Computed values

[r2SCAN on HSE06 geometries] monoclinic HfO2 (P21/c), sulfur–magnesium complex (S_O–Mg_Hf), charge -1, spin 1/2, on the O site with 3 Hf at a mean 2.08 Å, about C1 symmetry, nucleus: Hf with 6 O at 2.04 to 2.23 Å and 1 S at 2.75 Å, 2.75 Å from the atom with the most spin (remark: this charge is never the stable one): local spin population from Voronoi analysis = 0.048 electrons
[r2SCAN on HSE06 geometries] 4H-SiC (P63mc), Al on Si's site next to Ge on Si's site, 4H polytype, charge 0, spin 1/2, on the hexagonal site of Si and the hexagonal site of Si, about C1 symmetry, nucleus: C with 4 Si at 1.89 to 1.90 Å, 3.0 Å from the atom with the most spin (remark: probably depends on the cell's size): local spin population from Voronoi analysis = 0.065 electrons